DFT results

[HSE06 hybrid DFT] magnesium oxide (space group Fm-3m), nearest-neighbor N_O–Na_Mg pair, charge +1, spin 1/2, about Cs symmetry, nucleus: Mg with 5 O at 1.92 to 2.17 Å and 1 N at 1.96 Å, 1.96 Å from the atom with the most spin (remark: this charge is never the stable one; the isotropic part lacks core polarization): ²⁵Mg HFC principal component Aii (smallest in magnitude) = 1.90 MHz, ²⁵Mg principal hyperfine coupling constant of intermediate magnitude = 2.75 MHz, ²⁵Mg principal hyperfine coupling constant of largest magnitude = 2.82 MHz